{"formula": "LiAg₂SbSeS₃", "sg": "P2₁/c, No. 14", "xc": "r2SCAN", "r2SCAN high-frequency relative permittivity": 6.54}
{"formula": "InGa₃Al₃", "sg": "I4mm, No. 107", "xc": "r2SCAN", "calculated density [g/cc]": 5.23, "energy relative to competing phases [meV per atom]": 97, "density of states at the Fermi level [per eV per atom]": 0.40}
{"formula": "Bi2Te3", "sg": "Fddd", "case": "(010) surface", "xc": "r2SCAN", "surface energy per unit area [J/m^2]": 0.19}
{"formula": "HgBe₄Te₅", "sg": "P2₁, No. 4", "xc": "HSEsol", "calculated minimum direct band gap [eV]": 2.61, "calculated density [g/cc]": 6.09}
{"formula": "Fe₃Cu₃Zn₂", "sg": "P4/mmm, No. 123", "case": "double counting: fixed, bands: r2scan, kelvin: 600", "xc": "r2SCAN+DMFT at 600 K with a fixed double counting", "relative resistivity variation (assumed scattering rate 1/τ → 0.1/τ) [%]": 15, "paramagnetic PF (DMFT, 600 K) [μW/(cm K²)]": 0.7, "electronic thermal conductivity at 600 K from DMFT [W/m·K]": 19.6}
{"formula": "Zn4BeO5", "sg": "I-4", "xc": "r2SCAN", "heat of formation [eV/atom]": -1.87}
{"formula": "CsBa₂Ir(010) slab", "sg": "Cmcm, No. 63", "xc": "r2SCAN+rVV10", "workfunction [eV]": 1.93}
{"formula": "ZnBeS₂", "sg": "I-42d, No. 122", "xc": "r2SCAN", "calculated density [g/cc]": 3.42, "energy relative to competing phases [meV per atom]": 13, "cohesive energy [eV/atom]": 3.88}
{"formula": "BP", "sg": "R3m, No. 160", "measured": "BP (F-43m): shear modulus 136 GPa, Young's modulus 324 GPa", "xc": "r2SCAN+rVV10", "modulus of rigidity (G) [GPa]": 174, "Young's modulus of elasticity [GPa]": 391}
{"formula": "LiY₂Au₆(114) slab", "sg": "I4/mmm, No. 139", "xc": "r2SCAN", "surface energy per unit area [J/m^2]": 0.96}
{"formula": "Ge₂Te₃", "sg": "R-3, No. 148", "xc": "Boltzmann equation in r2SCAN+rVV10", "fractional contribution of intermode tunnelling to κ_ph at T = 300 K from the phonon Boltzmann equation in r2SCAN [%]": 12.00, "ratio of κ_L in the most conductive direction to that in the least conductive at 300 K (Boltzmann transport, r²SCAN)": 1.86, "lattice thermal conductivity along the least conductive direction at 300 K (BTE, r2SCAN) [W/m·K]": 0.50, "mean phonon Γ/ω at 300 K (r2SCAN BTE) [%]": 1.50, "average κ_L at 300 K (BTE, r2SCAN) [W/m·K]": 0.78}
{"formula": "Hf₃Ti₂NbN₆", "sg": "Cm, No. 8", "xc": "linear response in r2SCAN", "electron-phonon mass enhancement parameter λ": 0.84}
{"formula": "LiTiZn₂", "sg": "Fm-3m, No. 225", "xc": "PBEsol", "heat of formation [eV/atom]": -0.12}
{"formula": "AlNb3O6", "sg": "P6322", "xc": "r2SCAN", "net magnetic moment μ [μB per atom]": 0.00}
{"formula": "PaGeSb", "sg": "P4/nmm, No. 129", "xc": "PBEsol", "bulk modulus B [GPa]": 100}
{"formula": "CdGa₄Sb₄Se(10-11) slab", "sg": "R3m, No. 160", "xc": "r2SCAN+rVV10", "surface energy per unit area [J/m^2]": 0.76}
{"formula": "Ga26O3N21", "sg": "Pm", "xc": "r2SCAN", "calculated density [g/cc]": 5.96, "energy relative to competing phases [meV per atom]": 134, "cohesive energy [eV/atom]": 4.28, "density of states at the Fermi level [per eV per atom]": 0.10}
{"formula": "Ba₂LaLuAl₂O₈", "sg": "P2₁, No. 4", "xc": "r2SCAN", "net magnetic moment μ [μB per atom]": 0.00}
{"formula": "WRu", "sg": "P4/mmm", "case": "(201) surface", "xc": "r2SCAN", "workfunction [eV]": 4.51}
{"formula": "Ag₃Cd₃In", "sg": "Ama2, No. 40", "case": "start: r²SCAN", "xc": "G₀W₀@r2SCAN", "G0W0 hole lifetime at 2 eV [fs]": 13.7, "inelastic mean free path (IMFP) of 2 eV holes from G₀W₀ [nm]": 14.7, "inelastic mean free path (IMFP) of 5 eV electrons from G₀W₀ [nm]": 4.5}
{"formula": "KGa₅N₅H", "sg": "P3m1, No. 156", "xc": "HSE06", "calculated minimum direct band gap [eV]": 2.44, "calculated density [g/cc]": 5.20, "energy relative to competing phases [meV per atom]": 70}
{"formula": "Cr₄Ti₅GeO₁₈", "sg": "P1, No. 1", "xc": "r2SCAN+U", "lowest Γ-point optical vibrational wavenumber [cm^-1]": 129}
{"formula": "Pb2Y2O7", "sg": "Fd-3m", "case": "temperature: 300, grain: 50", "xc": "Boltzmann equation in PET-MAD, on a structure that the potential relaxed and DFT didn't", "isotropic average of the lattice thermal conductivity κ_l at 300 K from MLP-based BTE calculations [W/m·K]": 4.50, "lattice thermal conductivity along the most conductive direction at 300 K from the Boltzmann transport equation with a machine-learned potential [W/m·K]": 4.50, "lowest principal lattice thermal conductivity (LTC) at 300 K from a phonon BTE calculation with a machine learning potential (MLP) [W/m·K]": 4.50, "ratio of maximum to minimum directional lattice thermal conductivity at 300 K from the Boltzmann transport equation with a machine learning interatomic potential": 1.00, "κ_L,avg (300 K, isotopically pure, BTE, MLIP) [W/m·K]": 4.50, "avg. phonon linewidth/frequency (300 K, BTE, ML potential) [%]": 3.64}
{"formula": "ZnAl", "sg": "P63/mmc", "xc": "r2SCAN", "intermediate principal plasma energy normalized to the largest": 1, "solar-weighted absorptance of a planar surface [%]": 9, "visible light transmittance of a film 10 nm thick [%]": 9, "localised surface plasmon Q factor (−ε_1/ε_2) for 633 nm light": 2.76, "R(633 nm) [%]": 92, "reflectivity difference ΔR between polarisations at λ = 633 nm [points]": 3}